Calculated properties

r²SCAN gives the (01-18) Sc4Sb3Se surface (space group R-3m) a work function φ of 3.83 eV.
r²SCAN gives the (012) surface of Sc2Au (space group Pnma) a work function φ of 3.43 eV.